Calculated properties

Crystal & Symmetry & Case & Theory & Remark & Result \\
\hline
diamond cubic Si & Fd-3m & vacancy adjacent to the vacancy, charge +1, spin 1/2, about C2h symmetry, nucleus: Si with 4 Si at 2.35 to 2.37 Å, 3.8 Å from the atom with the most spin, mean of 2 alike & DD-PBE0 on HSE06 geometries & the ground state is unsure; not the lowest state that a search found & spin density integrated over the atom's Voronoi cell 0.024 electrons \\
HfSiO₄ & I4₁/amd & vacant O site, charge -3, spin 1/2, about Cs symmetry, nucleus: Hf with 8 O at 2.09 to 2.38 Å, 5.79 Å from the atom with the most spin & DD-PBE0 on HSE06 geometries & the state is in doubt & spin density integrated over the atom's Voronoi cell 0.010 electrons \\
4H-SiC & P63mc & As on Si's site next to a vacancy of Si, 4H polytype, charge -1, spin 1, on the quasi-cubic site of Si and the quasi-cubic site of Si, about C1 symmetry, nucleus: Si with 4 C at 1.83 to 1.90 Å, 1.83 Å from the atom with the most spin, the higher in isotropic coupling's size of 2 such & DD-PBE0 on HSE06 geometries & - & spin density integrated over the atom's Voronoi cell 0.007 electrons \\
zinc-blende SiGe & - & Cu incorporated on the Si sublattice, an ordered alloy, charge 0, spin 1/2, about Cs symmetry, nucleus: Ge with 4 Si at 2.40 to 2.41 Å, 3.95 Å from the atom with the most spin & r2SCAN on HSE06 geometries & not the lowest state that a search found; not HSE06's ground state; probably depends on the cell's size; a mean over unlike nuclei or directions; sensitive to the k-mesh & spin density integrated over the atom's Voronoi cell 0.029 electrons \\
2H-AlN & - & N interstitial, charge +2, spin 1/2, about C1 symmetry, nucleus: N with 4 Al at 1.82 to 1.91 Å, 2.84 Å from the atom with the most spin & r2SCAN on HSE06 geometries & - & spin density integrated over the atom's Voronoi cell 0.033 electrons \\
β-Si₃N₄ & P6₃/m & O incorporated on the N sublattice adjacent to Mg incorporated on the Si sublattice, charge 0, spin 1/2, on the N site with 3 Si at a mean 1.74 Å, about C1 symmetry, nucleus: Si with 4 N at 1.72 to 1.74 Å, 1.74 Å from the atom with the most spin, the higher in isotropic coupling's size of 2 such & r2SCAN on HSE06 geometries & - & spin density integrated over the atom's Voronoi cell -0.001 electrons \\
monoclinic HfO₂ & P2₁/c & B interstitial, charge -2, spin 1/2, about C1 symmetry, nucleus: Hf with 7 O at 2.02 to 2.40 Å and 1 B at 2.66 Å, 2.66 Å from the atom with the most spin & DD-PBE0 on HSE06 geometries & this charge is never the stable one & spin density integrated over the atom's Voronoi cell 0.032 electrons \\
InGaZnO4 & P2/m & Se on O's site, Ga and Zn ordered in rows, charge +1, spin 1/2, on the O site with 2 Ga and 2 Zn at a mean 2.03 Å, about Cs symmetry, nucleus: Se with 2 Ga at 2.33 Å and 2 Zn at 2.35 to 2.51 Å, part of the defect and with the most spin & PBEsol on HSE06 geometries & this charge is never the stable one & spin density integrated over the atom's Voronoi cell 0.440 electrons \\
rutile SnO₂ & P4₂/mnm & C incorporated on the O sublattice, charge -1, spin 1/2, about C2v symmetry, nucleus: Sn with 6 O at 1.99 to 2.08 Å, 4.72 Å from the atom with the most spin & PBEsol on HSE06 geometries & - & spin density integrated over the atom's Voronoi cell -0.001 electrons \\
HfZrO₄ & Pc & Ti incorporated on the Hf sublattice, polar orthorhombic phase, Hf and Zr in alternate (001) planes, charge -2, spin 1, about C1 symmetry, nucleus: Hf with 7 O at 2.06 to 2.29 Å, 3.53 Å from the atom with the most spin & r2SCAN on HSE06 geometries & - & spin density integrated over the atom's Voronoi cell 0.003 electrons \\
α-quartz SiO2 & P3221 & Os on Si's site, charge +1, spin 1/2, about C2 symmetry, nucleus: Si with 4 O at 1.59 to 1.67 Å, 3.18 Å from the atom with the most spin, mean of 2 alike & r2SCAN on HSE06 geometries & - & spin density integrated over the atom's Voronoi cell 0.003 electrons \\
Si2N2O & Cmc21 & C on N's site next to C on N's site, charge +1, spin 1/2, about C1 symmetry, nucleus: Si with 1 O at 1.61 Å, 2 N at 1.72 Å and 1 C at 1.87 Å, 1.87 Å from the atom with the most spin & HSE06 & this charge is never the stable one & spin density integrated over the atom's Voronoi cell 0.002 electrons; net s-electron spin within the atom's projector augmented-wave sphere -0.003 electrons; N_p↑ − N_p↓ in the atom's PAW sphere -0.008 electrons; d-projected spin magnetization within the atom's PAW sphere 0.003 electrons \\